Compound	Symmetry	Theory	ε(0)
orthorhombic Na2SiAs2	#72	r²SCAN+rVV10	13.8
tetragonal RbNa2BN2	#139	r2SCAN meta-GGA	8.9
trigonal lithium magnesium oxide (Li2MgO2)	#164	r2SCAN meta-GGA	8.7
CsInO2	I-42d	r2SCAN meta-GGA	11.5